Within r²SCAN, WHf2S5Te (space group #156) (remark: doubtful) is found to have a density of states N(E) averaged over approximately E_F ± 0.2 eV of 0.243 states/eV per atom.
Within DFT-LDA, InCu4Mg (space group #216) is found to have a density of states N(E) averaged over approximately E_F ± 0.2 eV of 0.453 states/eV per atom.
Within r²SCAN, ZnNi4Sc (space group #216) is found to have a density of states N(E) averaged over approximately E_F ± 0.2 eV of 0.575 states/eV per atom.
Within OFR2, Cr2Mo3 (space group #123) (uniaxial [001] strain of +2.4%) is found to have a density of states N(E) averaged over approximately E_F ± 0.2 eV of 0.629 states/eV per atom, an E_strain of 9.026 meV/atom and a σ_uniaxial (tensile > 0) of 8.802 GPa.
Within GGA-PBEsol, RbSnTe2 (space group I4/mcm) (on the lattice of KSnTe2) is found to have a density of states N(E) averaged over approximately E_F ± 0.2 eV of 0.295 states/eV per atom.
Within HSE, Zn2Rh4TiMg (space group #123) ([100], [001] shear strain component = +1.2%) is found to have a density of states N(E) averaged over approximately E_F ± 0.2 eV of 0.291 states/eV per atom.
Within r²SCAN, AuCaBa6 (space group #139) is found to have a density of states N(E) averaged over approximately E_F ± 0.2 eV of 1.276 states/eV per atom.
NbSn2S6 (space group C2/m) (-1.5% uniaxial strain along [001]) was studied in r2SCAN+D3(BJ), where its density of states N(E) averaged over approximately E_F ± 0.2 eV equals 0.207 states/eV per atom, its E_strain equals 0.627 meV/atom and its σ_uniaxial (tensile > 0) equals -0.510 GPa.
Within vdW-DF, Hg3PbTe4 (space group #38) is found to have a density of states N(E) averaged over approximately E_F ± 0.2 eV of 0.259 states/eV per atom.
Pd2NpSi2 (space group #139) was studied in HSE (remark: not the ground state), where its density of states N(E) averaged over approximately E_F ± 0.2 eV equals 0.455 states/eV per atom, its spin polarisation near the Fermi level equals -3.25 % and its maximum local spin moment equals 3.801 μB.
GaPtMo (space group #65) (uniaxial [100] strain of +2%) was studied in DFT-LDA, where its density of states N(E) averaged over approximately E_F ± 0.2 eV equals 0.638 states/eV per atom.
Within WC, GaPu (space group #123) (remark: not the ground state) is found to have a density of states N(E) averaged over approximately E_F ± 0.2 eV of 2.007 states/eV per atom, a Fermi-surface average of v_F of 1.946 10⁵ m/s, a spin polarisation near the Fermi level of 70.21 % and a maximum local spin moment of 4.851 μB.
Zn3La2Mg (space group #123) was studied in rev-vdW-DF2, where its density of states N(E) averaged over approximately E_F ± 0.2 eV equals 0.790 states/eV per atom.
Within MS-PBEl, Sn3Ag3Cu4 (space group #156) (-3% isotropic strain within the (0001) plane) is found to have a density of states N(E) averaged over approximately E_F ± 0.2 eV of 0.360 states/eV per atom.
ZrGe2 (space group P6222) was studied in rSCAN, where its density of states N(E) averaged over approximately E_F ± 0.2 eV equals 0.378 states/eV per atom.
Within r²SCAN, TiTaSi3C5 (space group #8) is found to have a density of states N(E) averaged over approximately E_F ± 0.2 eV of 0.162 states/eV per atom.
CdZn2CuLa3Si2 (space group #38) was studied in r²SCAN, where its density of states N(E) averaged over approximately E_F ± 0.2 eV equals 0.335 states/eV per atom.
Within revTPSS, SnMgLi2 (space group #216) is found to have a density of states N(E) averaged over approximately E_F ± 0.2 eV of 0.089 states/eV per atom.
BAl3SbAs3 (space group #156) was studied in DFT-LDA, where its density of states N(E) averaged over approximately E_F ± 0.2 eV equals 0.115 states/eV per atom.
Within GGA-PBEsol, Ag2Pd5Se (space group #107) is found to have a density of states N(E) averaged over approximately E_F ± 0.2 eV of 0.477 states/eV per atom, a modulus of rigidity (Hill average) of 28.30 GPa, a VRH Young's modulus of 79.69 GPa, an elastic tensor component C11 of 148.9 GPa, an elastic tensor component C12 of 139.9 GPa and an elastic tensor component C13 of 125.0 GPa.
CoIrY2 (space group #123) was studied in GGA-PBEsol, where its density of states N(E) averaged over approximately E_F ± 0.2 eV equals 0.435 states/eV per atom, its Fermi-surface average of v_F equals 5.412 10⁵ m/s, its spin polarisation near the Fermi level equals 8.26 %, its maximum local spin moment equals 0.742 μB, its magneto-crystalline anisotropy energy per atom (positive values indicate an easy axis) equals -0.111 meV/atom and its magneto-crystalline anisotropy energy (MAE) per volume (positive values favour an easy axis) equals -0.946 MJ/m³.
Au2Ba (space group #191) was studied in SOGGA11, where its density of states N(E) averaged over approximately E_F ± 0.2 eV equals 0.356 states/eV per atom, its modulus of rigidity (Hill average) equals 15.39 GPa, its VRH Young's modulus equals 40.49 GPa, its elastic tensor component C11 equals 74.75 GPa, its elastic tensor component C12 equals 48.74 GPa and its elastic tensor component C13 equals 20.93 GPa.
PbPt5P (space group #123) was studied in HISS, where its density of states N(E) averaged over approximately E_F ± 0.2 eV equals 0.243 states/eV per atom.
6R-TaS2 (space group #160) (-2.4% uniaxial deformation along [1-100], cell otherwise fixed) was studied in DFT-LDA, where its density of states N(E) averaged over approximately E_F ± 0.2 eV equals 0.553 states/eV per atom.
Ni3CoHf2Si4 (space group #8) ([001], [010] shear strain component = +2.25%) was studied in rSCAN, where its density of states N(E) averaged over approximately E_F ± 0.2 eV equals 0.634 states/eV per atom.
Within rev-vdW-DF2, IrLi2Br2Cl4 (space group #2) (+1% isotropic strain within the (001) plane) is found to have a density of states N(E) averaged over approximately E_F ± 0.2 eV of 0.793 states/eV per atom, an E_strain of 0.570 meV/atom and a mean in-plane stress (negative in compression) of 0.549 GPa.
Within DFT-LDA, L12 PtNi3 (space group Pm-3m) (+2% biaxial strain in the (111) plane, other dimensions held) is found to have a density of states N(E) averaged over approximately E_F ± 0.2 eV of 1.692 states/eV per atom, a Fermi-surface average of v_F of 2.477 10⁵ m/s, a spin polarisation near the Fermi level of -61.03 %, a maximum local spin moment of 0.672 μB, an E_strain of 15.39 meV/atom and a mean in-plane stress (negative in compression) of 10.91 GPa.
Within r2SCAN+rVV10, quaternary Heusler CrFeCoGe (space group F-43m) (+0.8% biaxial strain in the (001) plane) is found to have a density of states N(E) averaged over approximately E_F ± 0.2 eV of 0.518 states/eV per atom, a Fermi-surface average of v_F of 1.871 10⁵ m/s, a spin polarisation near the Fermi level of 93.69 %, a maximum local spin moment of 2.030 μB, an orbital magnetic moment μ_L of the most magnetic species of -0.011 μB and an E_strain of 0.653 meV/atom.
Al4CoRu3 (space group #139) (+1% isotropic strain within the (110) plane) was studied in revTPSS, where its density of states N(E) averaged over approximately E_F ± 0.2 eV equals 0.655 states/eV per atom.
PtCoMnMg (space group #216) was studied in r2SCAN+rVV10, where its density of states N(E) averaged over approximately E_F ± 0.2 eV equals 0.775 states/eV per atom, its Fermi-surface average of v_F equals 2.829 10⁵ m/s, its spin polarisation near the Fermi level equals -54.31 % and its maximum local spin moment equals 3.737 μB.
Within v2-sregTM, Y4SeO2 (space group #166) (+1% (11-20) biaxial strain, out-of-plane dimension fixed) is found to have a density of states N(E) averaged over approximately E_F ± 0.2 eV of 0.478 states/eV per atom.
RhPt3 (space group Pm-3m) (-1.2% biaxial strain in the (001) plane) was studied in HISS, where its density of states N(E) averaged over approximately E_F ± 0.2 eV equals 1.204 states/eV per atom, its Fermi-surface average of v_F equals 4.100 10⁵ m/s, its E_strain equals 3.524 meV/atom and its mean in-plane stress (negative in compression) equals -3.717 GPa.